First-principles data

Si: the Si(001) surface with 2 F and 1 O added, structure 67b87b by PBEsol => E − E_start -3.72 eV
SiO2: α-quartz with 3 O added, in charge state −2, structure 596c86 by PBEsol => E − E_start -0.89 eV